First-principles data

When a Zn atom (bonded to 4 O; 3.52 Å from the defect) at an O vacancy holding one H (charge +1; as H on metal; the missing O was bonded to 2 In, 1 Ga and 1 Zn; nearest metals Ga at 2.0 Å, In at 2.0 Å, In at 2.5 Å, Zn at 2.8 Å and Zn at 3.5 Å) in amorphous InGaZnO4 of low density (4.75 g/cm³) is calculated with HSE06 on r2SCAN geometries (remark: such values missed their lab check; a learned potential made the glass), the ⁶⁷Zn C_Q is -19.3 MHz.
We ran LAK on r2SCAN geometries on a Zn atom (bonded to 4 O; 2.36 Å from the defect) at interstitial H (charge -1; as a hydroxyl; nearest metals Zn at 2.4 Å, Zn at 2.5 Å, In at 2.6 Å, In at 2.6 Å and In at 3.1 Å) in amorphous phase of In-Ga-Zn-O with 5:1:6 cation stoichiometry (remark: such values missed their lab check; a learned potential made the glass; it may ionize in a larger cell; metals trap two of the electrons, and in HSE06 such forms are almost never as stable as charge +1; includes a lasting rearrangement of the glass) and found that its ⁶⁷Zn C_Q is -27.9 MHz.
When a Zn atom (bonded to 5 O; to 4 O without the defect; 3.38 Å from the defect) at interstitial H (charge -1; as H on metal; nearest metals Ga at 1.7 Å, In at 2.1 Å, In at 2.4 Å, Zn at 2.8 Å and In at 3.0 Å) in amorphous phase of In-Ga-Zn-O with 1:2:1 cation stoichiometry is calculated with LAK on r2SCAN geometries (remark: such values missed their lab check; a learned potential made the glass; usually not the lowest form at this charge; includes a lasting rearrangement of the glass; the sign means little, as η is near 1), the ⁶⁷Zn C_Q is 24.6 MHz.
We ran DFT (r2SCAN) on a Zn atom (bonded to 4 O; to 5 O without the defect; 2.04 Å from the defect) at an O vacancy (charge 0; the missing O was bonded to 1 Ga and 3 Zn; nearest metals Ga at 1.4 Å, Zn at 1.7 Å, Zn at 2.0 Å, Zn at 2.2 Å and In at 2.9 Å) in amorphous phase of In-Ga-Zn-O with 1:1:2 cation stoichiometry (remark: such values missed their lab check; a learned potential made the glass) and found that its ⁶⁷Zn C_Q is -27.8 MHz and its ηQ is 0.84.
When a Zn atom (bonded to 5 O; 3.42 Å from the defect) at an O vacancy holding two H (charge 0; as two H on metals; the missing O was bonded to 1 In and 3 Zn; nearest metals Zn at 1.9 Å, Zn at 2.1 Å, Zn at 2.2 Å, In at 2.3 Å and Zn at 3.0 Å) in amorphous In-Zn oxide (In:Zn = 1:3) is calculated with HSE06 on r2SCAN geometries (remark: such values missed their lab check; a learned potential made the glass), the ⁶⁷Zn C_Q is 20.6 MHz.
When a Zn atom (neighbours O at 1.90, 1.90, 2.04 and 2.19 Å; nearest metal Ga at 2.82 Å; 2.99 Å from the defect) at interstitial H (charge +1; as a hydroxyl; nearest metals Zn at 2.5 Å, Zn at 2.5 Å, In at 2.7 Å, Ga at 2.9 Å and Zn at 3.0 Å) in amorphous phase of In-Ga-Zn-O with 1:3:6 cation stoichiometry is calculated with DFT (r2SCAN) (remark: such values missed their lab check; a learned potential made the glass; the structure isn't a minimum in HSE06), the ⁶⁷Zn C_Q is -34.0 MHz and the ηQ is 0.65.
When a Zn atom (bonded to 3 O; to 4 O without the defect; 2.42 Å from the defect) at interstitial H (charge -1; as a hydroxyl; nearest metals Zn at 2.4 Å, Zn at 2.6 Å, Zn at 2.6 Å, Ga at 2.7 Å and In at 2.7 Å) in amorphous phase of In-Ga-Zn-O with 1:1:4 cation stoichiometry is calculated with LAK on r2SCAN geometries (remark: such values missed their lab check; a learned potential made the glass; the structure isn't a minimum in HSE06; it may ionize in a larger cell; metals trap two of the electrons, and in HSE06 such forms are almost never as stable as charge +1), the ⁶⁷Zn C_Q is 28.5 MHz.
We ran LAK on r2SCAN geometries on a Zn atom (bonded to 4 O; 2.64 Å from the defect) at an O vacancy (charge 0; the missing O was bonded to 1 In and 2 Ga; nearest metals Ga at 1.6 Å, In at 1.7 Å, Ga at 2.4 Å, Zn at 2.6 Å and In at 3.4 Å) in amorphous phase of In-Ga-Zn-O with 3:1:1 cation stoichiometry (remark: such values missed their lab check; a learned potential made the glass) and found that its ⁶⁷Zn C_Q is -15.1 MHz.
When a Zn atom (bonded to 4 O; 2.28 Å from the defect) at an O vacancy (charge 0; the missing O was bonded to 2 In and 2 Zn; nearest metals Zn at 1.7 Å, In at 2.0 Å, Zn at 2.3 Å, In at 2.5 Å and In at 3.2 Å) in amorphous phase of In-Ga-Zn-O with 3:1:2 cation stoichiometry is calculated with HSE06 on r2SCAN geometries (remark: such values missed their lab check; a learned potential made the glass; it may ionize in a larger cell), the ⁶⁷Zn C_Q is 27.2 MHz.
We ran DFT (r2SCAN) on a Zn atom (neighbours O at 1.89, 1.94, 1.97 and 2.32 Å; nearest metal Zn at 3.21 Å; 1.89 Å from the defect) at an O vacancy (charge +2; the missing O was bonded to 1 In, 1 Ga and 2 Zn; nearest metals Zn at 1.9 Å, In at 2.4 Å, Zn at 2.8 Å, Ga at 2.8 Å and Ga at 3.6 Å) in amorphous phase of In-Ga-Zn-O with 2:1:1 cation stoichiometry (remark: such values missed their lab check; a learned potential made the glass; includes a lasting rearrangement of the glass) and found that its ⁶⁷Zn C_Q is 32.8 MHz and its ηQ is 0.34.
When a Zn atom (bonded to 5 O at 1.94 to 2.19 Å) in gallium zinc oxide (amorphous, 1 Ga per 1 Zn) (defect-free, quenched sample 2) is calculated with DFT (r2SCAN) (remark: such values missed their lab check; a learned potential made the glass), the ⁶⁷Zn C_Q is 9.1 MHz and the ηQ is 0.42.
We ran LAK on r2SCAN geometries on a Zn atom (bonded to 4 O; 3.90 Å from the defect) at an O vacancy holding one H (charge -1; as H on metal; the missing O was bonded to 2 In and 2 Zn; nearest metals In at 2.2 Å, In at 2.2 Å, Zn at 2.5 Å, Zn at 2.9 Å and Zn at 3.0 Å) in amorphous In-Ga-Zn oxide (In:Ga:Zn = 2:1:2) (remark: such values missed their lab check; a learned potential made the glass; it may ionize in a larger cell; metals trap two of the electrons, and in HSE06 such forms are almost never as stable as charge +1; includes a lasting rearrangement of the glass) and found that its ⁶⁷Zn C_Q is 24.6 MHz.